Computed values

According to PBE0-D3(BJ), gaseous Ti(NMe2)4(PH3) has a shortest Ti-N distance, centre to ligand of 1.888 Å, a longest Ti-N bond length, centre to ligand of 1.916 Å, a Ti-P bond distance, center to ligand of 3.994 Å, an intrinsic atomic orbital charge on the central Ti of 1.32 e and an atoms-in-molecules (AIM) charge of the central Ti atom of 2.12 e.

At the r²SCAN level, titanium mononitride (TiN) (Fm$\bar{3}$m) (relaxed [100] tensile loading at a fixed hydrostatic pressure of 8 GPa, with the pressurized crystal as the stress and strain reference) (remark: past the first instability in r2SCAN) shows a d$_{min}$(Ti–N) at peak stress (neighbor pairs of the unstrained lattice) of 2.05 Å and a maximum Ti–N bond length at peak stress (bonds as defined in the unstrained crystal) of 2.41 Å.

At the PBE0-D3(BJ) level, gaseous Ti(NMe2)3(NSi2H6) (NSi2H6: disilylamido) shows a shortest Ti-N distance, centre to ligand of 1.885 Å, a longest Ti-N bond length, centre to ligand of 1.939 Å, an intrinsic atomic orbital charge on the central Ti of 1.34 e and an atoms-in-molecules (AIM) charge of the central Ti atom of 2.12 e.

At the PBE0-D3(BJ) level, gaseous Ti(NMe2)4(NMe3) shows a shortest Ti-N distance, centre to ligand of 1.890 Å, a longest Ti-N bond length, centre to ligand of 4.472 Å, an intrinsic atomic orbital charge on the central Ti of 1.32 e and an atoms-in-molecules (AIM) charge of the central Ti atom of 2.12 e.

At the PBE0-D3(BJ) level, gaseous Ti(NHtBu)(NMe2)3 shows a shortest Ti-N distance, centre to ligand of 1.892 Å, a longest Ti-N bond length, centre to ligand of 1.915 Å, an intrinsic atomic orbital charge on the central Ti of 1.33 e and an atoms-in-molecules (AIM) charge of the central Ti atom of 2.12 e.

At the ωB97X-D3(BJ) level, gaseous Ti(NEtMe)4⁺ (doublet, cation of: tetrakis(ethylmethylamido)titanium) shows a shortest central atom–ligand distance d(Ti–N) of 1.851 Å, a longest center-to-ligand Ti–N distance of 2.124 Å, a smallest angle between two Ti–N bonds at the same Ti atom of 104 deg and a widest N–Ti–N angle of 113 deg.

According to PBE0-D3(BJ), gaseous Ti(NMe2)3(O2CH) has a shortest Ti-N distance, centre to ligand of 1.869 Å, a longest Ti-N bond length, centre to ligand of 1.893 Å, a shortest Ti-O distance, centre to ligand of 2.135 Å, a longest Ti-O bond length, centre to ligand of 2.232 Å, an intrinsic atomic orbital charge on the central Ti of 1.35 e and an atoms-in-molecules (AIM) charge of the central Ti atom of 2.14 e.

At the PBE0-D3(BJ) level, gaseous Ti(NMe2)3(SMe) shows a shortest Ti-N distance, centre to ligand of 1.872 Å, a longest Ti-N bond length, centre to ligand of 1.886 Å, a Ti-S bond distance, center to ligand of 2.345 Å, an intrinsic atomic orbital charge on the central Ti of 1.24 e and an atoms-in-molecules (AIM) charge of the central Ti atom of 2.04 e.

According to PBE0-D3(BJ), gaseous Ti(NMe2)3(OAc) has a shortest Ti-N distance, centre to ligand of 1.872 Å, a longest Ti-N bond length, centre to ligand of 1.899 Å, a shortest Ti-O distance, centre to ligand of 2.117 Å, a longest Ti-O bond length, centre to ligand of 2.198 Å, an intrinsic atomic orbital charge on the central Ti of 1.36 e and an atoms-in-molecules (AIM) charge of the central Ti atom of 2.15 e.

At the ωB97X-D3(BJ) level, gaseous Ti(NH2)(NMe2) (name: amido(dimethylamido)titanium) (remark: a structure keeps a stray imaginary mode) shows a shortest central atom–ligand distance d(Ti–N) of 1.898 Å, a longest center-to-ligand Ti–N distance of 1.931 Å and a nitrogen–titanium–nitrogen angle of 132 deg.

According to PBE0-D3(BJ), gaseous [Ti(NHMe)4]2 has a shortest Ti-N distance, centre to ligand of 1.914 Å, a longest Ti-N bond length, centre to ligand of 2.463 Å, an intrinsic atomic orbital charge on the central Ti of 1.35 e, an atoms-in-molecules (AIM) charge of the central Ti atom of 2.17 e and an intramolecular distance between the two central atoms of 2.947 Å.